First-principles data

zincblende GaAs (F-43m), Ir-for-Ga substitution, charge 0, spin 1, about Cs symmetry, nucleus: Ga with 4 As at 2.45 to 2.47 Å, 4.04 Å from the atom with the most spin, mean of 3 alike / DD-PBE0 on HSE06 geometries (remark: the ground state is unsure; the isotropic part lacks core polarization) / isotropic ⁶⁹Ga hyperfine coupling a 81.8 MHz / axial ⁶⁹Ga hyperfine coupling b (A∥ = a + 2b) 3.20 MHz